Calculations on Mg on B's site in BN in F-43m (charge 0, spin 1/2, about C3v symmetry, nucleus: B with 4 N at 1.55 to 1.57 Å, 2.74 Å from the atom with the most spin, mean of 3 alike) with DD-PBE0 on HSE06 geometries yield an isotropic component of the boron-11 hyperfine interaction of -4.36 MHz, an A_dip(¹¹B) (A∥ = A_iso + 2A_dip) of 0.56 MHz, a boron-11 quadrupole coupling constant (QCC) of -0.15 MHz and a spin-up minus spin-down electron count in the atom's Voronoi cell of -0.003 electrons.